Simulation summary

| crystal | system | method | remark | frozen-fragment dissociation energy for loss of neutral HfCl4 [eV] |
|---|---|---|---|---|
| initially bare amorphous HfO2, then modified (O replaced by 2 Cl: 5.0 per nm²) | recoil ejection of HfCl4 from the surface, kick along the outward normal to the group HfCl4 as a whole with ligands that it shared with its neighbours, which has 1 Hf-O, 1 Hf-Cl and 1 Cl-Hf bonds to the surface and whose Hf lies 1.94 Å below the highest atom, 1.19 nm² cell at 0 K | HSE06 on r2SCAN geometries | not checked against measurements; a learned potential made the glass | 3.54 |